As measured, bulk Cu2O (Pn-3m) has a band gap of 2.0 eV (0 K). Within LDA, the cuprite Cu2O(111) surface (thickness t = 5.0 Å) is found to have a theoretical bandgap energy of 0.80 eV. Within PBE+D3, monoclinic BiSbSTe2 [Cm] is found to have a formation energy per atom of -0.25 eV per atom. the tetragonal ZrCuSiAs(100) surface [P4/nmm] (thickness t = 3.6 Å) was studied in optB88-vdW, where its DOS near EF (about ±0.2 eV) equals 0.681 states/eV per atom. Within r2SCAN, the tetragonal BaZn2As2(101) surface (thickness t = 11.7 Å) is found to have an electron affinity χ of 3.93 eV. Within PBEsol, neutral P on the As site (next to 4 Al) in trigonal InAl2As2P [P3m1] (54-atom supercell, referenced to the pure elements) is found to have a formation enthalpy of -0.20 eV. Within r2SCAN, the rhombohedral ZrNbCN(11-20) surface [R3m] (thickness t = 6.4 Å) is found to have a WF of 3.32 eV. trigonal ordered Ta0.25Nb0.75SSe [P3m1] was studied in r2SCAN+D3(BJ), where its unit cell dimension a equals 3.392 Å and its length of lattice vector c equals 24.77 Å. Al2InGa3Sb6 [P31m] was studied in MACE-MPA-0 (machine-learned potential), where its V/N equals 30.8 Å³/atom.